Computed values

tetragonal ordered Ba₀.₅Ca₀.₅SnO₃ (P4/mmm, no. 123) / SCAN / calculated band gap 2.31 eV
triclinic InGaO₃ (P1, no. 1), Al replacing Ga (Al_Ga) (4-fold site), 1 in 6 / DFT-PBEsol (remark: doubtful: it includes the strain energy of another functional's geometry) / substitution energy -2.54 eV